Computed values

* Li2ZrF6(10-10)/GeF2(011) heterostructure, coincidence cell 2: r2SCAN+rVV10 with HSE06 band edges hole barrier from the film into the substrate -3.12 eV, electron barrier from the substrate into the film 0.722 eV
* AuSn(10-10)/triclinic HfZrO4(110) [baddeleyite (110)] stack: r2SCAN+rVV10 with HSE06 band edges (remark: this method failed a lab check: a barrier's change between two metals on one substrate) Φ_Bn 2.04 eV, Φ_Bp 3.33 eV
* trigonal YB2C4 in P3121, no. 152: r²SCAN net magnetization 0.00 μB/atom
* BaF2(110)/GaSb(110): r2SCAN+rVV10 work of interfacial separation 0.531 J/m^2, minimum atom–atom distance between film and substrate 1.99 Å, interface dipole potential step ΔV -2.72 eV
* P42/mnm MgF2(100) on Fm-3m ZrO2(111): r2SCAN+rVV10 with HSE06 band edges hole barrier from the film into the substrate -3.20 eV, electron barrier from the substrate into the film 1.43 eV
* (10-11)-oriented hexagonal ZrN surface in P63/mmc, no. 194: r²SCAN workfunction 3.07 eV [expt.: ZrN (Fm-3m): work function 3.9 eV]
* NiTe2(0001)/SnS2(0001): r2SCAN+rVV10 minimum atom–atom distance between film and substrate 3.75 Å, interface dipole potential step ΔV -0.657 eV
* Pm-3m FeCo(110) on Fm-3m SrF2(110): r2SCAN+rVV10 with HSE06 band edges (remark: this method failed a lab check: a barrier's change between two metals on one substrate) Φ_Bn 2.66 eV, Φ_Bp 6.41 eV